Calculated properties

At the rev-vdW-DF2 level, CH3CH2OH adsorbed on Ir(111) shows a shortest bond from adsorbate O to surface Ir of 2.26 Å, a longest C-H bond length within the adsorbate of 1.11 Å, a C-C bond length within the adsorbate of 1.51 Å, a C-O bond length within the adsorbate of 1.47 Å and a O-H bond length within the adsorbate of 0.98 Å.